Simulation summary

| Formula | Case | Theory | Remark | C_Q(¹⁷O) [MHz] | Electric field gradient asymmetry parameter |
|---|---|---|---|---|---|
| amorphous form of InGaZnO₄ | O atom (of a hydroxyl; neighbours Ga at 1.96 Å (which has 4 O), Zn at 2.16 Å (4 O), Ga at 2.17 Å (5 O); H at 0.984 Å; 0.98 Å from the defect) at interstitial H (charge -1; as a hydroxyl; nearest metals Zn at 2.3 Å, Ga at 2.3 Å, Ga at 2.5 Å, Ga at 2.6 Å and Zn at 2.9 Å) | r²SCAN | such values missed their lab check; a learned potential made the glass; it may ionize in a larger cell; metals trap two of the electrons, and in HSE06 such forms are almost never as stable as charge +1; the sign means little, as η is near 1 | -4.19 | 0.87 |